## Zr4InSiC2 in P-6m2, neutral C interstitial, 32-atom cell
optPBE-vdW results
near-Fermi-level density of states (DOS, window half-width ≈ 0.4 eV): 0.356 states/eV per atom

## orthorhombic RuB2, Si_Ru defect, 12.5% Si substitution
r2SCAN results
near-Fermi-level density of states (DOS, window half-width ≈ 0.4 eV): 0.242 states/eV per atom

## D019 WCo3 in P63/mmc, Si substituting for Co, 1 in 18
r2SCAN results
near-Fermi-level density of states (DOS, window half-width ≈ 0.4 eV): 0.623 states/eV per atom
degree of spin polarisation around EF: 11.83 %
cell spin magnetic moment: 8.706 μB
maximum local spin moment: 1.033 μB

## La2Zn4GaAl3 in C222, Y substituting for La, 1 in 6
PBEsol results
near-Fermi-level density of states (DOS, window half-width ≈ 0.4 eV): 0.303 states/eV per atom

## Ti5Al2C3 MAX phase
LDA results
near-Fermi-level density of states (DOS, window half-width ≈ 0.4 eV): 0.364 states/eV per atom

## intermetallic Zr4RhCu3 in R-3m, rhombohedral, Cu_Zr (q = 0) defect (8-fold site), periodic cell with 32 atoms
PBEsol results
near-Fermi-level density of states (DOS, window half-width ≈ 0.4 eV): 0.852 states/eV per atom

## barium iron indium oxide (Ba3Fe2InO9) in P-3m1, trigonal
r2SCAN results
near-Fermi-level density of states (DOS, window half-width ≈ 0.4 eV): 0.153 states/eV per atom
degree of spin polarisation around EF: 52.43 %
maximum local spin moment: 3.027 μB

## Cu3Au-type TiPt3, Zr_Pt defect, 3.7% Zr substitution
OFR2 results
near-Fermi-level density of states (DOS, window half-width ≈ 0.4 eV): 0.622 states/eV per atom

## barium vanadium phosphide (BaV2P2) in I4/mmm, tetragonal, As_P defect, on 1 of 10 sublattice sites
HSE06 results
near-Fermi-level density of states (DOS, window half-width ≈ 0.4 eV): 0.478 states/eV per atom

## Hf2Pt2Se5Te3 in Pm, Cl substituting for Se (site 3 of 5), 1 in 10
rVV10 results
near-Fermi-level density of states (DOS, window half-width ≈ 0.4 eV): 0.274 states/eV per atom

## niobium boride (Nb3B2) in P4/mbm, tetragonal, Sc_Nb defect (6-fold site), on 1 of 18 sublattice sites
HSE06 results
near-Fermi-level density of states (DOS, window half-width ≈ 0.4 eV): 0.283 states/eV per atom

## hafnium nitride (Hf3N) in P6_322, hexagonal
HSE06 results
remark: doubtful: the average over energy may be far from the value at the Fermi level itself, and can even change the other way
near-Fermi-level density of states (DOS, window half-width ≈ 0.4 eV): 0.278 states/eV per atom

## intermetallic MoCu in P4/mmm, tetragonal
mBEEF results
near-Fermi-level density of states (DOS, window half-width ≈ 0.4 eV): 0.670 states/eV per atom

## Ge2 In1 Mg3 Pd2 Ru1 in Amm2, orthorhombic
SOGGA results
near-Fermi-level density of states (DOS, window half-width ≈ 0.4 eV): 0.403 states/eV per atom
mixing energy relative to Mg3RuPd2Ge3 and Mg3RuPd2In3 in the P-62m structure: -4.520 meV/atom

## zirconium copper germanide (ZrCuGe2) in P4/nmm, tetragonal, Si_Ge defect (4-fold site), on 1 of 16 sublattice sites
HSEsol results
near-Fermi-level density of states (DOS, window half-width ≈ 0.4 eV): 0.305 states/eV per atom

## ZrNb2Al4 in I4/mmm
PBEsol results
near-Fermi-level density of states (DOS, window half-width ≈ 0.4 eV): 0.447 states/eV per atom

## B6 Nb7 S1 in P-1, triclinic, close dopant pair
r2SCAN+SOC results
near-Fermi-level density of states (DOS, window half-width ≈ 0.4 eV): 0.357 states/eV per atom

## barium arsenide (Ba4As) in I4/m, tetragonal, Ba_i (q = 0) defect, periodic cell with 25 atoms
HSE06 results
near-Fermi-level density of states (DOS, window half-width ≈ 0.4 eV): 0.826 states/eV per atom

## rhodium copper boride (Rh4Cu2B3) in Amm2, orthorhombic, B_Rh (q = 0) defect (site 3 of 4), periodic cell with 36 atoms
BEEF-vdW results
near-Fermi-level density of states (DOS, window half-width ≈ 0.4 eV): 0.324 states/eV per atom

## intermetallic Ba2CuGa7 in C222, orthorhombic, Zn_Ga defect (site 1 of 5), on 1 of 21 sublattice sites
PBEsol results
near-Fermi-level density of states (DOS, window half-width ≈ 0.4 eV): 0.377 states/eV per atom

## intermetallic SrAu2Al2 in P4/nmm, tetragonal
HSEsol results
near-Fermi-level density of states (DOS, window half-width ≈ 0.4 eV): 0.387 states/eV per atom

## ScTiNi in P-62m, Hf substituting for Ti, 1 in 9
HSE06 results
near-Fermi-level density of states (DOS, window half-width ≈ 0.4 eV): 0.489 states/eV per atom

## Ge1 Si1 W1 in Amm2, orthorhombic
WC results
near-Fermi-level density of states (DOS, window half-width ≈ 0.4 eV): 0.370 states/eV per atom

## C1 N2 Nb2 Zr1 in P-3m1, trigonal, Ta_Zr defect, on 1 of 4 sublattice sites
r2SCAN+rVV10 results
near-Fermi-level density of states (DOS, window half-width ≈ 0.4 eV): 0.391 states/eV per atom

## intermetallic Y2ScNiZn2 in P2/m, monoclinic
WC results
near-Fermi-level density of states (DOS, window half-width ≈ 0.4 eV): 0.768 states/eV per atom

## Se3 Ta1 Te1 W1 in Imm2, orthorhombic, Va_W (q = 0) defect, periodic cell with 24 atoms
r2SCAN+rVV10 results
near-Fermi-level density of states (DOS, window half-width ≈ 0.4 eV): 0.462 states/eV per atom

## delta-Al3Ni2, Pd_Al defect (6-fold site), on 1 of 18 sublattice sites
r2SCAN+rVV10 results
near-Fermi-level density of states (DOS, window half-width ≈ 0.4 eV): 0.355 states/eV per atom

## intermetallic Pd7In in Fm-3m, cubic
LDA results
near-Fermi-level density of states (DOS, window half-width ≈ 0.4 eV): 1.148 states/eV per atom

## intermetallic Ag5Al in Cmmm, orthorhombic, Va_Ag (q = 0) defect (site 2 of 3), periodic cell with 36 atoms
AM05 results
near-Fermi-level density of states (DOS, window half-width ≈ 0.4 eV): 0.299 states/eV per atom

## zirconium vanadium molybdenum silicide (ZrV9Mo2Si4) in P1, triclinic, close dopant pair
PBEsol results
near-Fermi-level density of states (DOS, window half-width ≈ 0.4 eV): 1.071 states/eV per atom

## As1 Ge1 Sc4 Te2 in P2/m, monoclinic, Sb_As defect, on 1 of 4 sublattice sites
HSE06 results
near-Fermi-level density of states (DOS, window half-width ≈ 0.4 eV): 0.278 states/eV per atom

## Hf3VC2As2 in P3m1, neutral As vacancy (next to 6 Hf), 32-atom cell
PBEsol results
near-Fermi-level density of states (DOS, window half-width ≈ 0.4 eV): 0.413 states/eV per atom